Calculated properties

We ran a learned potential, on a structure that the potential relaxed and DFT didn't on Li4SmCd5 (space group P4/m, #83) and found that its volume by a learned potential, on a structure that it relaxed and DFT didn't is 19.92 Å³ per atom, its formation energy by a learned potential, on a structure that it relaxed and DFT didn't is -0.204 eV per atom and its energy above rivals by a learned potential, on a structure that it relaxed and DFT didn't is 49 meV per atom.
We ran a learned potential, on a structure that the potential relaxed and DFT didn't on Li9Ge2 (space group R-3m) and found that its volume by a learned potential, on a structure that it relaxed and DFT didn't is 16.11 Å³ per atom, its formation energy by a learned potential, on a structure that it relaxed and DFT didn't is -0.268 eV per atom and its energy above rivals by a learned potential, on a structure that it relaxed and DFT didn't is 38 meV per atom.
When Be2PN3 (space group Imm2, #44) is calculated with a learned potential, on a structure that the potential relaxed and DFT didn't, the volume by a learned potential, on a structure that it relaxed and DFT didn't is 7.69 Å³ per atom, the formation energy by a learned potential, on a structure that it relaxed and DFT didn't is -1.134 eV per atom and the energy above rivals by a learned potential, on a structure that it relaxed and DFT didn't is 18 meV per atom.
When Tm3MgAl3 (space group P-6m2) is calculated with a learned potential, on a structure that the potential relaxed and DFT didn't, the volume by a learned potential, on a structure that it relaxed and DFT didn't is 22.65 Å³ per atom, the formation energy by a learned potential, on a structure that it relaxed and DFT didn't is -0.218 eV per atom and the energy above rivals by a learned potential, on a structure that it relaxed and DFT didn't is 156 meV per atom.
We ran a learned potential, on a structure that the potential relaxed and DFT didn't on AgTmF4 (space group Cmcm, #63) and found that its volume by a learned potential, on a structure that it relaxed and DFT didn't is 12.77 Å³ per atom, its formation energy by a learned potential, on a structure that it relaxed and DFT didn't is -3.282 eV per atom and its energy above rivals by a learned potential, on a structure that it relaxed and DFT didn't is -5 meV per atom.
When Sc2Fe (space group I4/mcm, #140) is calculated with a learned potential, on a structure that the potential relaxed and DFT didn't, the volume by a learned potential, on a structure that it relaxed and DFT didn't is 19.04 Å³ per atom, the formation energy by a learned potential, on a structure that it relaxed and DFT didn't is -0.038 eV per atom and the energy above rivals by a learned potential, on a structure that it relaxed and DFT didn't is 66 meV per atom.
When Tc2AlSi (space group P4/mmm, #123) is calculated with a learned potential, on a structure that the potential relaxed and DFT didn't, the volume by a learned potential, on a structure that it relaxed and DFT didn't is 13.35 Å³ per atom, the formation energy by a learned potential, on a structure that it relaxed and DFT didn't is -0.357 eV per atom and the energy above rivals by a learned potential, on a structure that it relaxed and DFT didn't is 168 meV per atom.
We ran a learned potential, on a structure that the potential relaxed and DFT didn't on Ho2OsGa4Ge2 (space group I4/mmm) and found that its volume by a learned potential, on a structure that it relaxed and DFT didn't is 18.19 Å³ per atom, its formation energy by a learned potential, on a structure that it relaxed and DFT didn't is -0.491 eV per atom and its energy above rivals by a learned potential, on a structure that it relaxed and DFT didn't is 92 meV per atom.